Calculated properties

BaLaGaO4 (#19), at 600 K by r²SCAN -> heat-carrier mean free path (median) 12 nm, median group velocity of heat-carrying phonons 2.4 km s⁻¹, median τ_ph (heat carriers) 4.0 ps
Mg2V2O7 (P-1) by r²SCAN -> mean Mg on-site force constant 144 N/m, mean V on-site force constant 754 N/m, mean O on-site force constant 259 N/m
ordered WSe0.5S1.5 (#6), at 600 K by r2SCAN+rVV10 -> heat-carrier mean free path (median) 100 nm, median group velocity of heat-carrying phonons 3.0 km s⁻¹, median τ_ph (heat carriers) 26 ps
Sr2AgAuO4 (#12) by r²SCAN -> mean Ag on-site force constant 131 N/m, mean Sr on-site force constant 106 N/m, mean Au on-site force constant 399 N/m, mean O on-site force constant 150 N/m
conichalcite calcium copper arsenate hydroxide by r²SCAN -> centroid of the Ca-projected phonon DOS 199 cm^-1, centroid of the Cu-projected phonon DOS 204 cm^-1, centroid of the H-projected phonon DOS 1692 cm^-1, centroid of the As-projected phonon DOS 325 cm^-1, centroid of the O-projected phonon DOS 450 cm^-1
LuAP perovskite by r²SCAN -> vibrational free energy F_vib at T = 50 K 75 meV atom⁻¹, vibrational free energy F_vib at T = 100 K 73 meV atom⁻¹, vibrational free energy F_vib at T = 200 K 66 meV atom⁻¹, vibrational free energy F_vib at T = 298 K 53 meV atom⁻¹, vibrational free energy F_vib at T = 600 K -23 meV atom⁻¹, vibrational free energy F_vib at T = 1000 K -178 meV atom⁻¹
Sc2S3 (scandium(III) sulfide) (#70), Sc 2p XPS peak, reference: scandium, in space group 194 by r²SCAN -> VBM-referenced binding energy (BE) 399.43 eV, chemical shift of the core level 1.13 eV, initial-state contribution to the core-level shift -0.25 eV, core-hole screening contribution to the binding energy shift 1.38 eV
LuInO3 (#185) by r²SCAN -> phonon frequency ω of the mode with the highest Raman intensity 613 cm^-1, percent area of the most intense Raman band 49, Raman scattering efficiency S of the strongest mode 260 ×10⁻⁹ per cm per sr, sum of the scattering efficiencies of all Raman lines 520 ×10⁻⁹ per cm per sr, average electronic dielectric constant 4.17
La2ScVS6 (#14), at 600 K by r²SCAN -> cubic-to-harmonic force ratio in percent at classical thermal displacements 25, percentage contribution of four-phonon processes to the scattering of heat-carrying phonons 8, coherences' conductivity κ_C as a percentage of total lattice thermal conductivity 26
Sr2Cu3O5 (#65) by r²SCAN -> one-dimensional r.m.s. amplitude of vibration of strontium atoms at 0 K 0.038 angstrom, one-dimensional r.m.s. amplitude of vibration of copper atoms at 0 K 0.040 angstrom, one-dimensional r.m.s. amplitude of vibration of oxygen atoms at 0 K 0.059 angstrom
La3ScO6 (Cmc21) by r²SCAN -> formation energy relative to the convex hull 62 meV atom⁻¹, cohesive energy of the solid 6.98 eV/atom, mass density 5.68 g/cm^3
Al2VCl8 (C2/c), at 300 K by r2SCAN+U+rVV10 -> heat-carrier mean free path (median) 9.4 nm, median group velocity of heat-carrying phonons 1.8 km s⁻¹, median τ_ph (heat carriers) 4.8 ps
double perovskite Sr2SmSbO6, at 600 K by r²SCAN -> frequency at 50% cumulative lattice thermal conductivity for 100 nm grains 65 cm^-1, frequency at 90% cumulative lattice thermal conductivity for 100 nm grains 283 cm^-1
Ca4Al2(CO3)(OH)12·5H2O (#1) by r2SCAN and r2SCAN+rVV10 -> largest linear electro-optic coefficient 0.66 pm/V, largest EO figure of merit n³r 2.64 pm/V, largest n³r divided by the dielectric constant along the field 0.40 pm/V
Sc2AlMoO6 (#146), at 300 K by r2SCAN+U -> phononic part of the thermal conductivity for heat flow along the crystallographic a axis 13 W/(m K), κ_L along b 13 W/(m K), c-axis lattice thermal conductivity 13 W/(m K)
NbO(PO4) (niobium oxyphosphate) (#33), at 300 K by r²SCAN -> lattice thermal conductivity κ_L of an individual 100 nm crystallite along the a axis 1.5 W/(m K), intragranular κ_lat along the b axis (grain size 100 nm) 1.5 W/(m K), intragranular κ_lat along the c axis (grain size 100 nm) 2.3 W/(m K)